DFT results

With PBE+D3(BJ), we obtain for ordered Mg₀.₇₅Zn₀.₂₅O [I4/mmm, tetragonal] (remark: without LO-TO splitting) a highest phonon wavenumber at q = 0 (without LO–TO splitting) of 638 cm⁻¹.
Calculations on ordered Si₀.₅Ge₀.₅ [Imm2, orthorhombic] with GFN1-xTB (tight binding) yield a volume per atom of 23.1 Å3/atom.
With PBEsol, we obtain for HfZr₂VN₄ [P4mm, tetragonal] (remark: doubtful: it includes the strain energy of another functional's geometry) a ΔH_f of -1.70 eV/atom.
Calculations on V₅CN₄ [R3̄m, rhombohedral] (biaxially strained by -2% in the (112̄0) plane) with PBEsol yield a density of states within about 0.2 eV of the Fermi energy of 0.692 states/eV per atom, an elastic strain energy of 14.04 meV per atom and an average in-plane stress (σ_xx + σ_yy)/2 (tensile > 0) of -13.17 GPa.
Calculations on CdSiCS [P3m1, trigonal] (uniaxially strained by -0.5% along [0001]) with HSE06 yield a calculated bandgap energy of 1.61 eV.
With LDA, we obtain for an atomically thin sheet of InTe (+0.5% in-plane uniaxial strain perpendicular to the shortest lattice vector) a calculated minimum vertical band gap of 1.250 eV.
Calculations on Cu₃Co₂Ni₃ [P4̄m2, tetragonal] with PET-OMat-S (machine-learned potential) yield a lowest zone-centre optic mode frequency (negative when imaginary) of 134.6 cm⁻¹.
With PBEsol, we obtain for SrPbTi₂O₆ [Pmm2, orthorhombic] (biaxially strained by +0.8% in the (100) plane) a volume per atom of 12.3 Å3/atom.
With rigid-ion Morse (force field), we obtain for K2NiF4-type Sr₂SnO₄ [I4/mmm, tetragonal] (biaxially strained by +1.5% in the (001) plane) a volume per atom of 15.3 Å3/atom.
With PBEsol, we obtain for PbCdGeS₄ [I4̄, tetragonal] a cell parameter a of 6.554 Å, a length of lattice vector c of 8.858 Å, a mass density of 4.543 g cm⁻³, an average nearest-neighbor distance ⟨d_NN⟩ of 2.358 Å, a minimum distance from Cd to its nearest neighbors of 2.517 Å and a largest Cd–ligand distance in the first coordination shell of 2.517 Å.
Calculations on NaPb₃ [P4/mmm, tetragonal] (biaxially strained by -1.5% in the (110) plane) with r2SCAN yield an ε_⊥ (normal to the (110) plane) of 2.319 %.
Calculations on CoPt₂Si₆ [P3̄m1, trigonal] with MACE-MPA-0 (machine-learned potential) yield a lowest zone-centre optic mode frequency (negative when imaginary) of 20.48 cm⁻¹.